{"formula": "orthorhombic Sr2Pt2Al", "sg": "#71", "xc": "phonons alone in PBEsol, at 300 K", "mean free path of electrons at 300 K [nm]": 10.8}
{"formula": "monoclinic SbAs3S6", "sg": "#7", "xc": "at 0 K, r2SCAN+rVV10", "largest clamped Pockels coefficient r [pm/V]": 8.26, "largest clamped n³r [pm/V]": 142.3, "clamped n³r over the permittivity along the field in the best direction [pm/V]": 13.94}
{"formula": "CaMgBr4", "sg": "R-3m", "xc": "DFT-HSE06", "theoretical least direct gap [eV]": 5.40}
{"formula": "Rb2TiOCl4", "sg": "P4mm", "xc": "DFT-HSE06", "theoretical band gap [eV]": 4.5}
{"formula": "rhombohedral Ca2LuBiO6", "sg": "#148", "xc": "DFT-r2SCAN", "electronic permittivity": 4.29}
{"formula": "rhombohedral KYTe2", "sg": "#166", "xc": "r2SCAN+rVV10", "theoretical Kane energy of the transition across the least direct gap [eV]": 2.81}
{"formula": "orthorhombic Y2Ir2Ge3As", "sg": "#71", "xc": "DFT-r2SCAN", "volume [Å³ per atom]": 19}
{"formula": "PbCl2-type thorium disulfide", "xc": "DFT-r2SCAN", "share of the lattice thermal conductivity that is tunnelling between modes at 300 K by the Boltzmann equation in r2SCAN [%]": 7, "ratio of the lattice thermal conductivity in r2SCAN at 300 K in the best direction to that in the worst": 1.2, "lattice thermal conductivity in r2SCAN at 300 K in the worst direction [W/(m K)]": 2.26, "mean width of the phonons, as a share of their frequency, in r2SCAN at 300 K [%]": 2.2, "lattice thermal conductivity in its best direction at 300 K by the Boltzmann equation in r2SCAN [W/(m K)]": 2.81, "free path beyond which half of the heat is carried at 300 K by the Boltzmann equation in r2SCAN [nm]": 21.7}